Calculated properties

In3AlAs3Sb in R3m, #160
functional: MACE-MPA-0 (machine-learned potential)
isotropic shear modulus μ (Hill approximation): 20.72 GPa
Hill-averaged Young's modulus: 54.64 GPa
elastic stiffness coefficient c11: 82.59 GPa
elastic stiffness coefficient c12: 35.37 GPa
elastic stiffness coefficient c13: 30.78 GPa
elastic stiffness coefficient c33: 92.28 GPa

germanium dioxide (GeO2) in I41/amd, #141
functional: DFT (r2SCAN)
isotropic shear modulus μ (Hill approximation): 98.53 GPa
Hill-averaged Young's modulus: 254.0 GPa
elastic stiffness coefficient c11: 388.4 GPa
elastic stiffness coefficient c12: 93.23 GPa
elastic stiffness coefficient c13: 141.0 GPa
experimental value: GeO2 (amorphous, vitreous): Young's modulus 45 GPa (77 K); GeO2 (tetragonal, P42/mnm): shear modulus 150 GPa

LiCaScF6 in P3, #143
functional: DFT (r2SCAN)
isotropic shear modulus μ (Hill approximation): 45.60 GPa
Hill-averaged Young's modulus: 118.2 GPa
elastic stiffness coefficient c11: 143.8 GPa
elastic stiffness coefficient c12: 67.20 GPa
elastic stiffness coefficient c13: 74.38 GPa

InGa2AlSb4 in C2/m, #12
functional: MACE-MPA-0 (machine-learned potential)
isotropic shear modulus μ (Hill approximation): 13.61 GPa
Hill-averaged Young's modulus: 37.21 GPa
polycrystalline Poisson's ratio ν (Hill average): 0.367
longitudinal wave velocity of the polycrystalline aggregate: 3.210 km s⁻¹
isotropic aggregate V_S: 1.469 km s⁻¹
Debye temperature derived from elastic moduli: 167.9 K

KInSe in Cmcm, #63
functional: PET-MAD-S 1.6 (machine-learned potential)
isotropic shear modulus μ (Hill approximation): 14.95 GPa
Hill-averaged Young's modulus: 37.85 GPa
polycrystalline Poisson's ratio ν (Hill average): 0.265
longitudinal wave velocity of the polycrystalline aggregate: 3.382 km s⁻¹
isotropic aggregate V_S: 1.911 km s⁻¹
Debye temperature derived from elastic moduli: 200.4 K

V5Pd in Cmmm, #65
functional: SevenNet-l3i5 (machine-learned potential)
isotropic shear modulus μ (Hill approximation): 39.21 GPa
Hill-averaged Young's modulus: 109.5 GPa
polycrystalline Poisson's ratio ν (Hill average): 0.396
longitudinal wave velocity of the polycrystalline aggregate: 5.596 km s⁻¹
isotropic aggregate V_S: 2.326 km s⁻¹
Debye temperature derived from elastic moduli: 326.7 K

Au3In4 in R-3m, #166
functional: MACE-MPA-0 (machine-learned potential)
isotropic shear modulus μ (Hill approximation): 6.65 GPa
Hill-averaged Young's modulus: 18.96 GPa
elastic stiffness coefficient c11: 71.82 GPa
elastic stiffness coefficient c12: 49.13 GPa
elastic stiffness coefficient c13: 41.93 GPa
elastic stiffness coefficient c33: 37.41 GPa

TaVPt2Al2 in P-4m2, #115
functional: MACE-MPA-0 (machine-learned potential)
isotropic shear modulus μ (Hill approximation): 33.11 GPa
Hill-averaged Young's modulus: 92.40 GPa
elastic stiffness coefficient c11: 196.7 GPa
elastic stiffness coefficient c12: 108.8 GPa
elastic stiffness coefficient c13: 130.9 GPa
elastic stiffness coefficient c33: 190.2 GPa

La2Y3Ta2O12 in C2/m, #12
functional: SevenNet-l3i5 (machine-learned potential)
isotropic shear modulus μ (Hill approximation): 57.38 GPa
Hill-averaged Young's modulus: 151.8 GPa
highest Γ-point phonon frequency of the simulation cell: 761.7 cm⁻¹
mixing energy relative to La5Ta2O12 and Y5Ta2O12 in the C2/m structure: 16.71 meV atom⁻¹
polycrystalline Poisson's ratio ν (Hill average): 0.323
longitudinal wave velocity of the polycrystalline aggregate: 5.764 km s⁻¹

LiTiPtAl in F-43m, #216
functional: DFT (PBEsol)
isotropic shear modulus μ (Hill approximation): 89.38 GPa
Hill-averaged Young's modulus: 223.0 GPa
elastic stiffness coefficient c11: 216.9 GPa
elastic stiffness coefficient c12: 112.0 GPa
elastic stiffness coefficient c44: 127.7 GPa

BaYPd2Ga2 in P-3m1, #164
functional: PET-MAD-S 1.6 (machine-learned potential)
isotropic shear modulus μ (Hill approximation): 21.29 GPa
Hill-averaged Young's modulus: 57.41 GPa
elastic stiffness coefficient c11: 108.5 GPa
elastic stiffness coefficient c12: 54.94 GPa
elastic stiffness coefficient c13: 48.47 GPa
elastic stiffness coefficient c33: 68.17 GPa

Cs2ZnSiTe4 in I-42m, #121
functional: PET-OMat-S (machine-learned potential)
isotropic shear modulus μ (Hill approximation): 7.90 GPa
Hill-averaged Young's modulus: 20.22 GPa
elastic stiffness coefficient c11: 25.80 GPa
elastic stiffness coefficient c12: 10.46 GPa
elastic stiffness coefficient c13: 3.79 GPa
elastic stiffness coefficient c33: 53.98 GPa

BeOsSn in I4mm, #107
functional: PET-OMat-S (machine-learned potential)
isotropic shear modulus μ (Hill approximation): 92.42 GPa
Hill-averaged Young's modulus: 228.0 GPa
elastic stiffness coefficient c11: 303.2 GPa
elastic stiffness coefficient c12: 99.04 GPa
elastic stiffness coefficient c13: 61.07 GPa
elastic stiffness coefficient c33: 247.9 GPa

Ti4Al3 in P6/mmm, #191
functional: MACE-MPA-0 (machine-learned potential)
isotropic shear modulus μ (Hill approximation): 56.39 GPa
Hill-averaged Young's modulus: 146.7 GPa
elastic stiffness coefficient c11: 214.6 GPa
elastic stiffness coefficient c12: 92.67 GPa
elastic stiffness coefficient c13: 81.47 GPa
elastic stiffness coefficient c33: 174.8 GPa

ZrSn2S6 in R-3, #148
functional: rVV10
isotropic shear modulus μ (Hill approximation): 17.84 GPa
Hill-averaged Young's modulus: 45.68 GPa
elastic stiffness coefficient c11: 102.0 GPa
elastic stiffness coefficient c12: 35.42 GPa
elastic stiffness coefficient c13: 14.88 GPa

Co2PdAl3 in P4/mmm, #123
functional: MACE-MPA-0 (machine-learned potential)
isotropic shear modulus μ (Hill approximation): 79.66 GPa
Hill-averaged Young's modulus: 208.1 GPa
elastic stiffness coefficient c11: 265.6 GPa
elastic stiffness coefficient c12: 130.2 GPa
elastic stiffness coefficient c13: 148.7 GPa
elastic stiffness coefficient c33: 223.9 GPa

Cs4SeTe in R-3m, #166
functional: PET-OMat-S (machine-learned potential)
isotropic shear modulus μ (Hill approximation): 3.86 GPa
Hill-averaged Young's modulus: 10.33 GPa
elastic stiffness coefficient c11: 15.29 GPa
elastic stiffness coefficient c12: 7.99 GPa
elastic stiffness coefficient c13: 8.82 GPa
elastic stiffness coefficient c33: 15.06 GPa

Ta3Ni in Pm-3n, #223
functional: HISS
isotropic shear modulus μ (Hill approximation): 108.5 GPa
Hill-averaged Young's modulus: 280.4 GPa
elastic stiffness coefficient c11: 450.1 GPa
elastic stiffness coefficient c12: 111.0 GPa
elastic stiffness coefficient c44: 79.88 GPa
highest Γ-point phonon frequency of the simulation cell: 292.5 cm⁻¹

CaZnO2 in I41/amd
functional: DFT (PBEsol)
isotropic shear modulus μ (Hill approximation): 62.15 GPa
Hill-averaged Young's modulus: 161.3 GPa
elastic stiffness coefficient c11: 200.3 GPa
elastic stiffness coefficient c12: 56.61 GPa
elastic stiffness coefficient c13: 106.3 GPa

PdCuSb2 in P-3m1, #164
functional: PET-OMAD-S (machine-learned potential)
isotropic shear modulus μ (Hill approximation): 29.58 GPa
Hill-averaged Young's modulus: 80.52 GPa
elastic stiffness coefficient c11: 127.7 GPa
elastic stiffness coefficient c12: 81.62 GPa
elastic stiffness coefficient c13: 73.85 GPa
elastic stiffness coefficient c33: 156.3 GPa

Zn3S2Te in P63mc, #186
functional: DFT (PBEsol)
isotropic shear modulus μ (Hill approximation): 29.62 GPa
Hill-averaged Young's modulus: 77.13 GPa
elastic stiffness coefficient c11: 106.8 GPa
elastic stiffness coefficient c12: 47.35 GPa
elastic stiffness coefficient c13: 37.73 GPa

CsKNa2S2 in P4mm, #99
functional: PET-OMat-S (machine-learned potential)
isotropic shear modulus μ (Hill approximation): 9.59 GPa
Hill-averaged Young's modulus: 24.89 GPa
elastic stiffness coefficient c11: 39.38 GPa
elastic stiffness coefficient c12: 7.08 GPa
elastic stiffness coefficient c13: 16.34 GPa
elastic stiffness coefficient c33: 26.82 GPa

TaRh2Zn in P4/mmm, #123
functional: PET-MAD-S 1.6 (machine-learned potential)
isotropic shear modulus μ (Hill approximation): 58.16 GPa
Hill-averaged Young's modulus: 158.6 GPa
elastic stiffness coefficient c11: 243.8 GPa
elastic stiffness coefficient c12: 142.9 GPa
elastic stiffness coefficient c13: 185.4 GPa
elastic stiffness coefficient c33: 242.9 GPa

Li4Be4AsP3 in Imm2
functional: PET-MAD-S 1.6 (machine-learned potential)
isotropic shear modulus μ (Hill approximation): 42.42 GPa
Hill-averaged Young's modulus: 103.2 GPa
polycrystalline Poisson's ratio ν (Hill average): 0.216
longitudinal wave velocity of the polycrystalline aggregate: 7.291 km s⁻¹
isotropic aggregate V_S: 4.386 km s⁻¹
Debye temperature derived from elastic moduli: 591.7 K